crystal	system	theory	Hirshfeld spin population on the nitrosyl ligand	spin population on PMe₃ (Hirshfeld)
gaseous Co(CO)(NO)(PMe3)⁻	doublet, anion of: carbonyl(nitrosyl)(trimethylphosphine)cobalt	ωB97X-D3(BJ)	1.32	0.09